## Mo(PF3) adsorbed on Mo/N-terminated β-Mo2N(001)
RPBE//rev-vdW-DF2 results
remark: the same calculation in rev-vdW-DF2 missed its lab check
formation energy (against Mo(s), HF(g), PH3(g) and H2(g)): 0.11 eV

## gas-phase electron-impact dissociative ionization e + NiHBr → NiH⁺ + Br + 2e
PBE0-D3(BJ)//ωB97X-D3(BJ) results
remark: not checked against measurements
thermochemical threshold energy at 0 K: 11.44 eV

## reaction CHCHC* → C2H2* + C* on Ni/Si-terminated NiSi(010) (axes b < a < c)
harmonic transition-state theory on r2SCAN+rVV10//rev-vdW-DF2 results
remark: the same calculation in rev-vdW-DF2 missed its lab check on barriers; the barrier may be too low, as DFT didn't follow the whole path
log10 of the forward rate constant in s⁻¹ (200 °C): -1.1
log10 of the forward rate constant in s⁻¹ (300 °C): 1.4
log10 of the forward rate constant in s⁻¹ (400 °C): 3.2
log10 of the backward rate constant in s⁻¹ (300 °C, per site at unit coverages): 4.1

## gas-phase dissociative ionization e⁻ + BMe2(OH2) → BMe2 + H2O⁺ + 2 e⁻
PBE0-D3(BJ)//ωB97X-D3(BJ) results
remark: not checked against measurements
thermochemical threshold energy at 0 K: 12.63 eV

## gas-phase reaction ScCp2(NEt2) → ScCp2 + NEt2
PBE0-D3(BJ) results
remark: not checked against measurements
bond dissociation enthalpy at 298 K: 290.2 kJ/mol
reaction entropy at 298 K and 1 bar: 226 J/(mol K)

## thermal ABC-type ALD of Mo3Si (A = MoI4, B = Si2Cl6, C = H2) on Si-terminated Mo3Si(110), doses: 10 Pa for 2 s then 100 Pa for 10 s then 100 Pa for 10 s, with 5 s purges
a mean-field microkinetic model on rev-vdW-DF2 (worse than guessing on published processes) results
remark: this model missed its lab check; growth from the precursor alone may be false; by-products leave only because the model's crowding weakens their binding; unlimited, CVD-like growth from an endless supply of gas, off the film's composition
net Mo growth per cycle (400 °C): 6600 atoms/nm²
net Si growth per cycle (400 °C): 2.9 atoms/nm²

## bare (0001) surface of α-Al2O3, ordered monolayer of the amine C12H27N (R-NH2 → RNH2*, R = dodecyl), grafting density 3.41 molecules/nm², 2 per simulation cell
rev-vdW-DF2 results
remark: this kind of calculation missed its lab check; such tilts were far too large
mean tilt of the tails from the surface normal: 54 degrees

## adsorbed platinum cluster of 6 atoms on clean GaN(10-10), most favorable adsorption geometry found, cluster unreacted with the surface
rev-vdW-DF2 results
remark: the same calculation in r2SCAN+rVV10 missed its lab check; a larger cell may hold a lower, longer shape
binding energy per atom against isolated adatoms (positive if bound): 0.86 eV
energy to detach one atom as an isolated adatom: 1.31 eV
energy per atom relative to the bulk metal: 1.01 eV
energy to split into adsorbed clusters of 4 and 2 atoms: 2.03 eV
energy to split into adsorbed clusters of 3 and 3 atoms: 2.28 eV

## Ag on Pd's site in free-standing monolayer PdSe2 (pentagonal)
rev-vdW-DF2 results
most stable charge with Fermi level in mid gap: 0.00 e

## adsorbed O2 on the distorted bare c-TaN(100) surface, associative (non-dissociative) adsorption at 0.65 nm⁻²
rev-vdW-DF2 results
remark: the thin slab distorts; the surface is metastable, as it has a lower form; at best metastable, as a reacted form is lower in r2SCAN+rVV10
shortest bond from adsorbate O to surface Ta: 1.99 Å

## amorphous ternary oxide containing indium and gallium in a mole ratio of 1 to 2, O atom (neighbours Ga at 1.83 Å (which has 4 O), Ga at 1.98 Å (4 O), In at 2.08 Å (6 O); 3.77 Å from the defect) at interstitial H (charge -1; as H on metal; nearest metals Ga at 1.8 Å, In at 1.9 Å, In at 2.7 Å, Ga at 2.9 Å and Ga at 3.4 Å)
LAK ΔSCF on r2SCAN geometries results
remark: not checked against measurements; a learned potential made the glass; usually not the lowest form at this charge; without the cell's charged background, about 0.2 eV higher per unit of positive charge
core-level O 1s binding-energy shift (relative to its element's mean in the defect-free film): -0.26 eV

## ZrNi2 in Fd-3m, #227, r²SCAN geometry
r2SCAN + Boltzmann transport with a constant mean free path results
remark: not checked against measurements; the lattice has imaginary phonons at 295 K in one or more functionals
transverse orbital magnetoresistance Δρ/ρ (averaged over three axes, with field times mean free path at 100 T nm): 1.3 %
transverse orbital magnetoresistance Δρ/ρ (averaged over three axes, with field times mean free path at 1000 T nm): 43 %
longitudinal orbital magnetoresistance Δρ/ρ (averaged over three axes, with field times mean free path at 100 T nm): 0.69 %
longitudinal orbital magnetoresistance Δρ/ρ (averaged over three axes, with field times mean free path at 1000 T nm): 17 %

## the gas-phase dissociation GaBr3(OMe2) → GaBr3 + Me2O
ωB97M-V//ωB97X-D3(BJ) results
remark: not checked against measurements
bond dissociation energy at 0 K: 0.99 eV

## bare β-Si3N4(0001), band of the C-H stretch of CH3 bonded to N (the 3rd highest in wavenumber of 3 such; one mode per cell) at the reacting site after the step Hf(NEtMe)4 → Hf(NEtMe)3* + NEtMe*, 1.5 nm² cell
rev-vdW-DF2 results
remark: the product may have lower forms
mean length of the stretching bonds: 1.142 Å

## polar orthorhombic Hf0.5Zr0.5O2 (space group 29) with cation-site Eu at 6.25% and compensating O vacancies on 1.56% of the O sublattice, fully relaxed, single Hf15Zr15Eu2O63 SQS
r2SCAN+rVV10 results
remark: not checked against measurements
Hill bulk modulus: 209 GPa
Hill shear modulus: 104 GPa

## dissociation of adsorbed CF3CHCHC(CF3)O into CF3CCHC(CF3)O* and H* on Al-terminated θ-CuAl2(001)
rev-vdW-DF2 results
C-H distance in the transition state (breaking bond): 1.50 Å
magnitude of the transition state's imaginary frequency (rigid slab): 933 cm-1
net Bader charge on the adsorbate in the transition state: -2.91 e
zero-point correction to the forward barrier: -0.18 eV

## reaction Ir(EtCp)(chd)(g) + 69/4 O2(g) → Ir(s) + 13 CO2(g) + 17/2 H2O(g), chd: 1,3-cyclohexadiene
ωB97M-V with measured sublimation enthalpies results
remark: this method missed its lab check
reaction enthalpy at 298 K: -74.62 eV

## boron arsenide (BAs) in F-43m, #216, slip by 1/2[1-10] on the (111) plane, shuffle set, 2% biaxial tensile strain in the slip plane
LDA on r2SCAN geometries results
remark: not checked against measurements
unstable stacking fault energy (also relaxed sideways): 2821 mJ/m²

## Cl on O's site in amorphous InGaZnO4, at an O site originally bonded to Ga at 1.90 Å, Zn at 2.13 Å, In at 2.18 Å, In at 2.25 Å, Fermi level at the conduction band minimum, against ½Cl2 and ½O2
HSE06 (relaxed in HSE06) results
remark: a learned potential made the glass; not checked against measurements; one site in one model; includes a lasting rearrangement of the glass
formation energy (charge +1): 1.65 eV

## 3C-silicon carbide, Fe_i defect, charge state +2
PBEsol results
distance from Fe to Si (the 4 nearest Si): 2.09 Å
stretching force constant between Fe and Si (the 4 nearest Si): 14.2 eV/Å²
distance from Fe to C (the 6 nearest C): 2.15 Å
stretching force constant between Fe and C (the 6 nearest C): 4.6 eV/Å²

## the gas-phase reaction Zr(N(CH3)2)4 + Si(OH)(NH2)3 → Zr(OSi(NH2)3)(N(CH3)2)3 + HN(CH3)2, second reactant: a molecular model of a silanol on nitride; surface modeled: silicon nitride
PBE0-D3(BJ)//ωB97X-D3(BJ) results
remark: not checked against measurements; the new group bends back onto the metal, which a surface may not allow
reaction enthalpy at 298 K: -84.8 kJ/mol

## model SiOCH: methylated a-SiO2, 2.8 Si-CH3 nm⁻², 1.4 OH nm⁻², reaction O-H* + SiH2(NEt2)2 → O-SiH2(NEt2)* + HNEt2 (SiH2(NEt2)2 = bis(diethylamino)silane) at a full inhibitor layer of (dimethylamino)trimethylsilane (bound by SiMe3(NMe2) + H* → SiC3H9* + C2H7N; 0.7 per nm²), cell footprint 1.45 nm²
HSE06-D3(BJ)//r2SCAN+rVV10 results
remark: not checked against measurements; one patch of a glass that a learned potential made; the by-product is still bonded; the slab may have a lower form
reaction energy (from the separated reactants to an intermediate that still holds the by-product): -0.78 eV

## amorphous ternary oxide containing gallium and zinc in a mole ratio of 1 to 5, Zn atom (bonded to 4 O at 1.88 to 2.08 Å), pristine structure from quench run 2
r2SCAN results
remark: such values missed their lab check; a learned potential made the glass
quadrupole coupling C_Q of ⁶⁷Zn: 31.0 MHz
field-gradient asymmetry η: 0.45

## In dangling bond (back-bonded to two P and one O) near the HfO2/In-terminated InP(001) interface, 0.9 Å into the InP from interface 2, the lower cation-terminated (001) face of InP against HfO2, total charge +1, reaction: In-H + H on an anion → bare In + H2
HISS results
remark: one path at one site in one model; not checked against measurements
forward barrier: 0.12 eV
reverse barrier: 0.79 eV
reaction energy (final less initial state): -0.67 eV

## aqueous cleavage of the Si-Ge bond of Si(OSiH3)(GeH3)2-GeH3 (a cluster model of SiGe under its native oxide) by water, neat H₂O, direct path not via an adduct, 3 added explicit H₂O
r2SCAN-D4/SMD//B3LYP-D4 results
remark: this method missed its lab check
Gibbs energy of the reactant complex relative to the separated reactants (25 °C): 24.9 kJ/mol
Gibbs energy of the first transition state relative to the separated reactants (Si-O forms, Si-Ge breaks and H transfer, 25 °C): 78.8 kJ/mol
Gibbs energy of the intermediate relative to the separated reactants (with the bond broken and a new group on the center, 25 °C): 61.9 kJ/mol
Gibbs energy of the second transition state relative to the separated reactants (2 H transfers, 25 °C): 56.9 kJ/mol
Gibbs energy of the product complex relative to the separated reactants (25 °C): -56.4 kJ/mol

## gas-phase dissociation nBuOH → nBu + OH, parent molecule: 1-butanol
r2SCAN-D4//ωB97X-D3(BJ) results
remark: not checked against measurements
bond dissociation energy at 0 K: 3.68 eV

## oxygen vacancy (V_O) in amorphous gallium zinc oxide with Ga:Zn = 5:1, sample #2, 174 atoms
r2SCAN results
remark: a learned potential made the glass; not checked against measurements; the RPA puts such levels lower in energy
transition level below conduction band (+2/0, between each charge's most stable site): 0.07 eV

## CaGaGe in P6_3/mmc, #194, r²SCAN geometry
LAK + Boltzmann transport with a constant relaxation time results
remark: the same calculation in r2SCAN missed its lab check on Hall coefficients for a constant mean free path; the mean Hall coefficient's sign depends on the scattering that is assumed; so anisotropic that a polycrystal's value can lie far from the mean
ordinary weak-field Hall coefficient at 295 K (negative if electron-like) (field along a): 3.48 ×10⁻¹⁰ m³/C
ordinary weak-field Hall coefficient at 295 K (negative if electron-like) (field along c): 23.7 ×10⁻¹⁰ m³/C
ordinary weak-field Hall coefficient at 295 K (negative if electron-like) (averaged over directions): 10.2 ×10⁻¹⁰ m³/C

## Nb3S4 in P63/m
r2SCAN results
lattice constant a: 9.649 Å
lattice constant c: 3.386 Å
measured: a = 9.581, c = 3.375 Å (hexagonal)

## rutile stannic oxide, V_Sn defect, charge -2, spin 1, about Ci symmetry, nucleus: Sn with 6 O at 2.04 to 2.07 Å, 3.96 Å from the atom with the most spin, mean of 2 alike
HSE06 results
remark: this charge is never the stable one; the isotropic part lacks core polarization
isotropic ¹¹⁹Sn hyperfine coupling a: 9.71 MHz
axial ¹¹⁹Sn hyperfine coupling b (A∥ = a + 2b): -0.23 MHz

## adlayer of SiH on the Si termination of Mo5Si3(110), 1.01 nm² of surface per periodic cell
rev-vdW-DF2 results
work function (1.0 per nm²): 4.75 eV
mean Bader charge per adsorbate (1.0 per nm²): -0.05 e
work function (6.0 per nm²): 4.57 eV
mean Bader charge per adsorbate (6.0 per nm²): -0.01 e
work function (8.0 per nm²): 4.58 eV
mean Bader charge per adsorbate (8.0 per nm²): -0.01 e

## reaction Ru(cyclo[CCHCHCHCHCH])* → Ru* + cyclo[CCHCHCHCHCH]* on Ru/Si-terminated CsCl-type RuSi(110)
rev-vdW-DF2 results
remark: this method missed its lab check
activation barrier from the adsorbed reactant: 1.20 eV